{"compound": "ScZrTiB₆", "space_group": "P6mm", "method": "r2SCAN", "density [g/cm^3]": 4.79, "E_compound − E_competing phases [meV/atom]": 11, "atomization energy per atom [eV/atom]": 6.75, "electronic DOS g(E_F) [per eV per atom]": 0.18}
{"compound": "Cu₂CdSiTeSe₃", "space_group": "Cm", "method": "r2SCAN", "total magnetic moment per atom [Bohr magnetons per atom]": 0.00}
{"compound": "B₅CN₄", "space_group": "R3m", "method": "r2SCAN", "density [g/cm^3]": 3.37, "E_compound − E_competing phases [meV/atom]": 155, "atomization energy per atom [eV/atom]": 6.74, "electronic DOS g(E_F) [per eV per atom]": 0.05}
{"compound": "HgAsP", "space_group": "Pna21", "method": "r2SCANh", "electronic dielectric constant": 11.67, "lowest optical phonon frequency ω_opt(Γ) [cm⁻¹]": 36, "highest zone-centre vibrational frequency including the LO shift [cm⁻¹]": 382}